Simulation summary

We ran r²SCAN+rVV10 on Cs2KAgF6 (#225) and found that its largest atomic moment is 0.97 μB, its magnetisation is 0.00 T and its lead of parallel spins over the best other order is -3 meV per magnetic atom.